We ran DFT (r2SCAN) on iron replacing molybdenum in cubic Mo$_3$Si [Pm-3n, no. 223] and found that its Bader charge of Fe is 0.21 e, its magnetic moment of Fe is 2.53 μB, its relaxation volume is -2.7 Å³, its shortest Fe-Mo distance is 2.43 Å and its shortest Fe-Si distance is 2.68 Å.
When Fe migration by the vacancy mechanism in HfC [Fm-3m] (on C's site, paired with a vacancy of C) is calculated with DFT (r2SCAN), the Bader charge of Fe (at the transition state) is -0.64 e, the magnetic moment of Fe (at the transition state) is 2.03 μB, the relaxation volume (at the transition state) is 17.3 Å³, the shortest Fe-C distance (at the transition state) is 1.87 Å and the shortest Fe-Hf distance (at the transition state) is 2.43 Å.
When interstitial iron (Fe$_{i}$) diffusion in tetragonal WSi$_2$ [I4/mmm, no. 139] is calculated with DFT (r2SCAN), the Bader charge of Fe (at the transition state) is -1.08 e, the magnetic moment of Fe (at the transition state) is 1.06 μB, the relaxation volume (at the transition state) is 22.1 Å³, the shortest Fe-Si distance (at the transition state) is 2.04 Å and the shortest Fe-W distance (at the transition state) is 2.16 Å.
We ran DFT (r2SCAN) on iron diffusion via vacancies in cubic HfN [Fm-3m, no. 225] (N-site substitutional–vacancy pair, vacancy also on the N site) and found that its Bader charge of Fe (at the transition state) is -1.55 e, its magnetic moment of Fe (at the transition state) is 0 μB, its relaxation volume (at the transition state) is 16.4 Å³, its shortest Fe-N distance (at the transition state) is 1.87 Å and its shortest Fe-Hf distance (at the transition state) is 2.31 Å.
When iron diffusion via vacancies in cubic RhAl [Pm-3m, no. 221] (Rh-site substitutional–vacancy pair, vacancy also on the Rh site) is calculated with DFT (r2SCAN), the Bader charge of Fe (at the transition state) is 0.09 e, the magnetic moment of Fe (at the transition state) is 2.96 μB, the relaxation volume (at the transition state) is 0.8 Å³, the shortest Fe-Al distance (at the transition state) is 2.46 Å and the shortest Fe-Rh distance (at the transition state) is 2.57 Å.